DFT results

Q: What does RPBE give for the (0 1 1) AlZnHf surface (No. 74)?
A: The E_ads(O) from RPBE is -2.22 eV, the adsorption energy of CO calculated with the RPBE functional is -2.04 eV and the E_ads(O) − E_ads(CO) (RPBE) is -0.18 eV.